DFT results

r2SCAN+rVV10 run on hydroxylated monoclinic HfO2(-111) with 2.3 terminal and 2.3 bridging OH/nm², reaction O-Zr(C5H5)(NMe2)2* + H2O → O-Zr(C5H5)(NMe2)(OH)* + HNMe2 (co-reactant's ligand exchange; following O-H* + ZrCp(NMe2)3 → O-Zr(C5H5)(NMe2)2* + HNMe2; the grafted Zr is bonded to two O of the surface), cell cross-section 1.31 nm² parallel to the surface (remark: not checked against measurements; includes a rearrangement after desorption) finished: energy required to desorb the gaseous product = -0.98 eV